{"formula": "a Si vacancy near the interface of pseudomorphic Si0.5Ge0.5 on Si(001)", "case": "0.7 Å into the Si from interface 1, at a site bonded to 1 Ge + 3 Si", "xc": "HSE", "remark": "one site in one model; the defect moves or rebonds away from this site; this method missed its lab check", "vertical charge transition level above the Si₀.₅Ge₀.₅ VBM (charge -1 → -2) [eV]": 0.66, "vertical charge transition level above the Si₀.₅Ge₀.₅ VBM (charge -2 → -1) [eV]": 0.29, "configuration coordinate displacement ΔQ for the -1/-2 transition [amu^½ Å]": 4.1}
{"formula": "Ge dangling bond backed by two Si and one Ge near the interface of SiO₂ on relaxed Si₀.₅Ge₀.₅(001)", "case": "0.9 Å from interface 1 on the Si₀.₅Ge₀.₅ side", "xc": "HSE", "remark": "one site in one model; one charge is only metastable; this method failed its lab check on Si and SiC", "vertical charge transition level above the Si₀.₅Ge₀.₅ VBM (charge +1 → 0) [eV]": -0.05, "E_relax after vertical transition (+1 → 0) [eV]": 0.36, "configuration coordinate displacement ΔQ for the +1/0 transition [amu^½ Å]": 3.5}